{"formula": "beta-TaON", "case": "temperature: 300", "xc": "DFT (r2SCAN)", "lattice thermal conductivity in its best direction at 300 K by the Boltzmann equation in r2SCAN [W/(m K)]": 25.20, "mean lattice thermal conductivity with one isotope of each element at 300 K by the Boltzmann equation in r2SCAN [W/(m K)]": 24.44, "share of the heat-carrying phonons' scattering that is by four-phonon collisions at 300 K by the Boltzmann equation in r2SCAN [%]": 2.4, "free path beyond which half of the heat is carried at 300 K by the Boltzmann equation in r2SCAN [nm]": 70.6, "lattice thermal conductivity along a at 300 K by the Boltzmann equation in r2SCAN [W/(m K)]": 24.05, "lattice thermal conductivity along b at 300 K by the Boltzmann equation in r2SCAN [W/(m K)]": 25.20}